Simulation summary

DD-PBE0 on HSE06 geometries run on α-Al2O3 [R-3c], C_{Al} defect, charge +3, spin 1, about C1 symmetry, nucleus: Al with 6 O at 1.83 to 1.99 Å, 1.88 Å from the atom with the most spin (remark: the isotropic part lacks core polarization) finished: a_iso(²⁷Al) = -12.9 MHz, ²⁷Al anisotropic hyperfine constant b (A∥ = a + 2b) = 0.66 MHz